{"formula": "AuInNi", "sg": "#216", "xc": "HSE06", "density of states within about 0.2 eV of the Fermi energy [states/eV per atom]": 0.449, "mean Fermi velocity ⟨vF⟩ [10⁵ m/s]": 9.341}
{"formula": "Ge2MoTi2", "sg": "#12", "xc": "r2SCAN", "density of states within about 0.2 eV of the Fermi energy [states/eV per atom]": 0.620, "unscreened plasma energy averaged over polarisation directions [eV]": 4.113, "direction-averaged resistivity scaling figure of merit (ρ0λ) [10⁻¹⁶ Ω m²]": 14.16}
{"formula": "MoV3", "sg": "#71", "xc": "PBEsol", "density of states within about 0.2 eV of the Fermi energy [states/eV per atom]": 1.276, "mean Fermi velocity ⟨vF⟩ [10⁵ m/s]": 3.424, "isotropic shear modulus μ (Hill approximation) [GPa]": 42.99, "Hill-averaged Young's modulus [GPa]": 121.0, "unscreened plasma energy averaged over polarisation directions [eV]": 6.299, "direction-averaged resistivity scaling figure of merit (ρ0λ) [10⁻¹⁶ Ω m²]": 5.438}
{"formula": "C3Nb4TaV", "sg": "#156", "xc": "AM05", "remark": "doubtful: the k-mesh, or the interpolation on it, may be too coarse", "density of states within about 0.2 eV of the Fermi energy [states/eV per atom]": 0.432}
{"formula": "Au2ZnSiO4", "sg": "I-4", "xc": "AM05", "density of states within about 0.2 eV of the Fermi energy [states/eV per atom]": 0.463}
{"formula": "SrRh2B2N", "sg": "I4/mmm", "xc": "LDA", "density of states within about 0.2 eV of the Fermi energy [states/eV per atom]": 0.260}
{"formula": "Ge2V", "sg": "#139", "xc": "LDA (VWN)", "density of states within about 0.2 eV of the Fermi energy [states/eV per atom]": 0.439, "mean Fermi velocity ⟨vF⟩ [10⁵ m/s]": 4.758}
{"formula": "FeSi2", "sg": "#225", "case": "ε_biax = +3.6% in the (001) plane, all other strains zero", "xc": "WC", "density of states within about 0.2 eV of the Fermi energy [states/eV per atom]": 0.941, "mean Fermi velocity ⟨vF⟩ [10⁵ m/s]": 3.818, "strain-induced change in total energy [meV per atom]": 36.10, "mean biaxial stress (tension positive) [GPa]": 11.65}
{"formula": "PPt5Ti", "sg": "#123", "case": "strained +0.75% in shear between [110] and [001]", "xc": "r²SCAN+rVV10", "density of states within about 0.2 eV of the Fermi energy [states/eV per atom]": 0.567, "strain-induced change in total energy [meV per atom]": 0.165, "shearing stress [GPa]": 0.465}
{"formula": "AgAsCu2Te4", "sg": "#121", "xc": "PBEsol", "density of states within about 0.2 eV of the Fermi energy [states/eV per atom]": 0.310}
{"formula": "PtCd3", "sg": "P4/mmm", "xc": "HSE12s", "density of states within about 0.2 eV of the Fermi energy [states/eV per atom]": 0.271}
{"formula": "NiSiZn2", "sg": "#139", "xc": "r2SCAN", "density of states within about 0.2 eV of the Fermi energy [states/eV per atom]": 0.377, "mean Fermi velocity ⟨vF⟩ [10⁵ m/s]": 7.053}
{"formula": "Ca2CuHgP2", "sg": "#187", "xc": "vdW-DF2", "remark": "doubtful: it relaxed to a cell whose proportions differ from the given one's by over 8%", "density of states within about 0.2 eV of the Fermi energy [states/eV per atom]": 0.424}
{"formula": "C3WZr5", "sg": "#156", "xc": "HSE06", "remark": "doubtful", "density of states within about 0.2 eV of the Fermi energy [states/eV per atom]": 0.470}
{"formula": "GaO3Ti", "sg": "#148", "xc": "PBEsol", "density of states within about 0.2 eV of the Fermi energy [states/eV per atom]": 0.413, "DOS spin polarization near EF [%]": 78.79, "maximum site-projected spin moment [μB]": 0.678}
{"formula": "MoSe3TeTi", "sg": "#156", "xc": "revTPSS", "density of states within about 0.2 eV of the Fermi energy [states/eV per atom]": 0.355}
{"formula": "MnCoNiSn", "sg": "F-43m", "case": "on the lattice of MnCoNiAl", "xc": "HSE06", "density of states within about 0.2 eV of the Fermi energy [states/eV per atom]": 0.110, "DOS spin polarization near EF [%]": 99.57, "maximum site-projected spin moment [μB]": 3.928}
{"formula": "Heusler Co2FeSn", "sg": "#225", "xc": "PBEsol", "density of states within about 0.2 eV of the Fermi energy [states/eV per atom]": 1.325, "mean Fermi velocity ⟨vF⟩ [10⁵ m/s]": 1.902, "DOS spin polarization near EF [%]": -72.89, "isotropic shear modulus μ (Hill approximation) [GPa]": 54.08, "Hill-averaged Young's modulus [GPa]": 147.4, "elastic modulus C11 [GPa]": 214.8}
{"formula": "HfTi3C2N2", "sg": "Pmmm", "xc": "PBEsol", "density of states within about 0.2 eV of the Fermi energy [states/eV per atom]": 0.284, "isotropic shear modulus μ (Hill approximation) [GPa]": 202.2, "Hill-averaged Young's modulus [GPa]": 486.4, "νH": 0.203, "vL (polycrystal) [km s⁻¹]": 8.448, "aggregate shear-wave velocity VS [km s⁻¹]": 5.158}
{"formula": "Sc3Se2S", "sg": "Immm", "case": "+1% uniaxial strain along [001]", "xc": "LDA", "density of states within about 0.2 eV of the Fermi energy [states/eV per atom]": 0.505, "strain-induced change in total energy [meV per atom]": 0.586, "stress along the uniaxial loading direction (positive for tension) [GPa]": 1.045}
{"formula": "Al4Ca3Zn2", "sg": "#189", "xc": "PBEsol", "remark": "doubtful", "density of states within about 0.2 eV of the Fermi energy [states/eV per atom]": 0.474}
{"formula": "RuW", "sg": "#65", "xc": "r²SCAN+SOC", "density of states within about 0.2 eV of the Fermi energy [states/eV per atom]": 0.449, "mean Fermi velocity ⟨vF⟩ [10⁵ m/s]": 4.694}
{"formula": "Heusler CuRh2Sn", "xc": "r2SCAN", "density of states within about 0.2 eV of the Fermi energy [states/eV per atom]": 0.383, "mean Fermi velocity ⟨vF⟩ [10⁵ m/s]": 5.392, "unscreened plasma energy averaged over polarisation directions [eV]": 5.095, "direction-averaged resistivity scaling figure of merit (ρ0λ) [10⁻¹⁶ Ω m²]": 13.41}
{"formula": "KTlSi", "sg": "P-6m2", "xc": "r²SCAN+D3(BJ)", "density of states within about 0.2 eV of the Fermi energy [states/eV per atom]": 0.078}
{"formula": "C15 NbCr2", "sg": "Fd-3m", "case": "+2.4% uniaxial strain along [110]", "xc": "PBEsol", "density of states within about 0.2 eV of the Fermi energy [states/eV per atom]": 1.146, "strain-induced change in total energy [meV per atom]": 4.550, "stress along the uniaxial loading direction (positive for tension) [GPa]": 4.592}
{"formula": "Al2CoCu", "sg": "#123", "xc": "r2SCAN", "density of states within about 0.2 eV of the Fermi energy [states/eV per atom]": 0.499, "mean Fermi velocity ⟨vF⟩ [10⁵ m/s]": 4.852, "unscreened plasma energy averaged over polarisation directions [eV]": 5.340, "basal-plane Drude plasma energy ħω_p [eV]": 5.771, "ħω_p,c [eV]": 4.349, "direction-averaged resistivity scaling figure of merit (ρ0λ) [10⁻¹⁶ Ω m²]": 9.138}
{"formula": "CGe2Si", "sg": "#115", "case": "at p = 12 GPa", "xc": "LDA", "density of states within about 0.2 eV of the Fermi energy [states/eV per atom]": 0.060}
{"formula": "CuNiTe", "sg": "#216", "case": "-2% biaxial strain parallel to (001)", "xc": "HSE06", "density of states within about 0.2 eV of the Fermi energy [states/eV per atom]": 0.385, "mean Fermi velocity ⟨vF⟩ [10⁵ m/s]": 7.813, "strain-induced change in total energy [meV per atom]": 2.834, "mean biaxial stress (tension positive) [GPa]": -1.464}
{"formula": "Ga2N", "sg": "#166", "xc": "r2SCAN", "density of states within about 0.2 eV of the Fermi energy [states/eV per atom]": 0.179}
{"formula": "Ru", "sg": "R-3m", "xc": "MS2", "density of states within about 0.2 eV of the Fermi energy [states/eV per atom]": 0.846, "mean Fermi velocity ⟨vF⟩ [10⁵ m/s]": 5.464}
{"formula": "MoPdTi2", "sg": "#225", "xc": "OFR2", "density of states within about 0.2 eV of the Fermi energy [states/eV per atom]": 0.426, "mean Fermi velocity ⟨vF⟩ [10⁵ m/s]": 3.676}
{"formula": "MnGa", "sg": "Pm-3m", "xc": "v2-sregTM", "density of states within about 0.2 eV of the Fermi energy [states/eV per atom]": 0.752, "mean Fermi velocity ⟨vF⟩ [10⁵ m/s]": 4.014, "DOS spin polarization near EF [%]": -46.07, "maximum site-projected spin moment [μB]": 3.152}